First-principles data

Mg2AgPd2Sn [C2/m, no. 12]
functional: PBEsol
electronic density of states near the Fermi level (within about 0.4 eV): 0.304 states/eV per atom
maximum phonon frequency at Γ (simulation cell): 266.5 cm^-1